First-principles data

tetragonal Ir6CrTa [P4/mmm]
functional: EV93
electronic density of states near the Fermi level (within about 0.2 eV): 0.656 states/eV per atom
spin polarisation in the vicinity of the Fermi level: 38.43 %
highest spin moment of any atom: 2.012 μB

trigonal ZrSn2S4Te2 [P-3m1]
functional: HSE12s
electronic density of states near the Fermi level (within about 0.2 eV): 0.197 states/eV per atom

Nb6FeRu [Pm-3]
functional: WC
electronic density of states near the Fermi level (within about 0.2 eV): 0.768 states/eV per atom

trigonal Hf3S2Se2Te2 [P3m1], shear strain of +5.4% between the [1-100] and [0001] directions
functional: HSE06+D3(BJ)
electronic density of states near the Fermi level (within about 0.2 eV): 0.078 states/eV per atom

HfInSe2 [R-3m]
functional: LDA
electronic density of states near the Fermi level (within about 0.2 eV): 0.468 states/eV per atom
⟨vF⟩: 5.771 10⁵ m/s

tetragonal AlRu8 [I4/mmm]
functional: r²SCAN-L
electronic density of states near the Fermi level (within about 0.2 eV): 1.541 states/eV per atom

tetragonal CdRhSr2N [P4/mmm], +2% strain along [001], no Poisson relaxation
functional: HSE06
electronic density of states near the Fermi level (within about 0.2 eV): 0.266 states/eV per atom

tetragonal NiPdFe [I4mm]
functional: mBEEF
electronic density of states near the Fermi level (within about 0.2 eV): 0.641 states/eV per atom
⟨vF⟩: 4.704 10⁵ m/s
spin polarisation in the vicinity of the Fermi level: -50.39 %
highest spin moment of any atom: 3.109 μB
energy difference ΔE with respect to the C2/m phase: 19.24 meV/atom

orthorhombic AgCoVNb5 [Pmm2]
functional: PBEsol
electronic density of states near the Fermi level (within about 0.2 eV): 1.054 states/eV per atom

orthorhombic GaRe5 [Cmmm], using the Mn5Ga cell parameters
functional: r²SCAN
electronic density of states near the Fermi level (within about 0.2 eV): 0.534 states/eV per atom

trigonal PtSnZrSe6 [P3m1]
functional: rev-vdW-DF2
electronic density of states near the Fermi level (within about 0.2 eV): 0.146 states/eV per atom

monoclinic Au2PtLa [C2/c]
functional: r²SCAN
electronic density of states near the Fermi level (within about 0.2 eV): 0.368 states/eV per atom